DFT results

| formula | system | method | remark | log10 of the net rate per site in s⁻¹, ignoring competing reactions (150 °C) | log10 of the net rate per site in s⁻¹, ignoring competing reactions (250 °C) | log10 of the net rate per site in s⁻¹, ignoring competing reactions (350 °C) | log10 of the net rate per site in s⁻¹, ignoring competing reactions (450 °C) |
|---|---|---|---|---|---|---|---|
| methylated amorphous SiO2 (a model of SiOCH), with 2.8 Si-CH3 and 1.4 OH per nm², carrying the product of O-H* + Ru(PhEt)(Et-chd) → O-Ru(PhEt)(Et-chd·H)* | reaction Ru(PhEt)(Et-chd·H)* + H2 → RuH(PhEt)(Et-chd·H)* + H* (with that H on an atom that held the fragment), 1.45 nm² cell, gas at 10 Pa | transition-state theory on optB88-vdW//r²SCAN+rVV10 | not checked against measurements; a by-product's leaving isn't counted; a lower path may exist; a product has no bond to the surface, and might desorb; one patch of a glass that a learned potential made; other bonds change too; the product can fall back, so it assumes a further step that takes 1 s; the slab may have a lower form | -10.6 | -8.0 | -7.4 | -7.8 |
| amorphous Si$_3$N$_4$ film surface with NH$_2$ and NH site densities of 4.3 and 4.3 nm⁻², respectively | reaction NH2* + OctSH → C8H17S* + NH3 (OctSH = 1-octanethiol), in-plane cell area 2.33 nm², pressure of the gas 10 Pa | transition-state theory on rev-vdW-DF2//r²SCAN+rVV10 | this method missed its lab check on sticking probabilities; its edge-sharing tetrahedra may be unusually reactive; one patch of a glass that a learned potential made; the slab has a lower form | -5.8 | -5.3 | -5.0 | -4.8 |